At the r2SCAN level, GeSi3 (Pmma) (+2% uniaxial strain along [100]) shows a first-shell Si bond distance (max.) of 2.392 Å and a ⟨ε_⊥⟩ of -0.396 %. According to r2SCAN, nickel silicide (NiSi) (Pmmn) has a first-shell Si bond distance (max.) of 2.646 Å. At the r2SCAN level, TiSi₃C₄ (Amm2) (+1.5% [010] uniaxial strain) shows a first-shell Si bond distance (max.) of 1.950 Å and a ⟨ε_⊥⟩ of -0.378 %. According to r2SCAN, Ge₃Si₃C₂ (Pmm2) has a first-shell Si bond distance (max.) of 2.318 Å. At the r2SCAN level, SiSn (Imm2) shows a first-shell Si bond distance (max.) of 2.632 Å. According to HSE06, CdZnSi2SbP3 (P1) (at 2 GPa) has a first-shell Si bond distance (max.) of 2.518 Å and a (V − V_0)/V_0 of -2.461 %. At the HSE06+D3 level, HP1-SiS2 (P21/c) (at 2 GPa) shows a first-shell Si bond distance (max.) of 2.123 Å and a (V − V_0)/V_0 of -10.34 %. According to r2SCAN, SiC (Imm2) (at p = 16 GPa) has a first-shell Si bond distance (max.) of 1.908 Å and a (V − V_0)/V_0 of -7.001 %. At the r2SCAN level, monoclinic Cu₂SiS₃ (biaxial ε_∥ = -1.5%, (001) plane) shows a first-shell Si bond distance (max.) of 2.250 Å and a strain component in the direction normal to (001) of 1.055 %. At the HSE06 level, SiO₂ (C2) (biaxial ε_∥ = -1.6%, (010) plane) shows a first-shell Si bond distance (max.) of 1.610 Å. According to r2SCAN, Y2Fe4Si3Ge (Amm2) (-2.4% biaxial strain in the (001) plane) has a first-shell Si bond distance (max.) of 2.231 Å and a strain component in the direction normal to (001) of 2.363 %. At the r2SCAN level, MnP-type PdSi (Pnma) (-2.4% biaxial strain in the (100) plane) shows a first-shell Si bond distance (max.) of 2.765 Å and a strain component in the direction normal to (100) of 2.768 %. At the r2SCAN level, ZnSiPSb (Cc) (biaxial ε_∥ = +0.75%, (001) plane) shows a first-shell Si bond distance (max.) of 2.581 Å and a strain component in the direction normal to (001) of -0.716 %. At the r2SCAN level, Sn₅GeSi₃C₃ (Cm) (biaxial ε_∥ = +1%, (010) plane) shows a first-shell Si bond distance (max.) of 2.639 Å and a strain component in the direction normal to (010) of -0.530 %. According to r2SCAN, WSi₂C₃ (Imm2) (-0.75% [001] uniaxial strain) has a first-shell Si bond distance (max.) of 1.895 Å and a ⟨ε_⊥⟩ of 0.231 %. According to r2SCAN, Si₃Se₄ (Pbam) (+1.6% [010] uniaxial strain) has a first-shell Si bond distance (max.) of 3.066 Å and a ⟨ε_⊥⟩ of 0.314 %.